{"compound": "monoclinic YGaO3", "space_group": "C2/m", "method": "PBEsol", "formation enthalpy [eV/atom]": -2.7}
{"compound": "hexagonal MoSeTe", "space_group": "P-6m2", "system": "(0001) in-plane biaxial strain of +3.6%, no out-of-plane cell relaxation", "method": "HSE06@PBE", "remark": "doubtful: the step to a band edge, which was taken from another method's bands, may not hold here", "theoretical energy gap [eV]": 0.6}